Computed values

substrate-free Hf₀.₅Zr₀.₅O₂ film 6 cation layers thick, cut parallel to the (001) plane of the monoclinic P21/c crystal, Hf and Zr in alternate planes, with 1 HCl taken up on each face per 27 Å² cell
functional: r2SCAN+rVV10
remark: not checked against measurements; sensitive to the arrangement of H; the k-mesh can miss a band edge
ionisation energy (face with the higher vacuum level): 7.69 eV
ionisation energy (face with the lower vacuum level): 7.02 eV
electron affinity (face with the higher vacuum level): 3.73 eV
electron affinity (face with the lower vacuum level): 3.06 eV
calculated band gap (counting any surface states): 3.96 eV

substrate-free ZrO₂ film 8 cation layers thick, cut parallel to the (111) plane of the monoclinic P21/c crystal, bare
functional: r2SCAN+rVV10
remark: not checked against measurements; the k-mesh can miss a band edge
ionisation energy (mean of both faces): 7.12 eV
electron affinity (mean of both faces): 3.02 eV
calculated band gap (counting any surface states): 4.09 eV

substrate-free HfO₂ film 8 cation layers thick, cut parallel to the (011) plane of the monoclinic P21/c crystal, at -1.5% biaxial strain, bare
functional: r2SCAN+rVV10
remark: not checked against measurements; the k-mesh can miss a band edge
ionisation energy (mean of both faces): 7.01 eV
electron affinity (mean of both faces): 2.44 eV
calculated band gap (counting any surface states): 4.57 eV

a free-standing (101) film of 6 cation layers cut from rutile (P42/mnm) TiO2, 2×1 cell, with 2 × (O added as a peroxide) on each face per 50 Å² cell
functional: r2SCAN+rVV10
remark: not checked against measurements; the k-mesh can miss a band edge
ionisation energy (mean of both faces): 7.21 eV
electron affinity (mean of both faces): 5.04 eV
calculated band gap (counting any surface states): 2.17 eV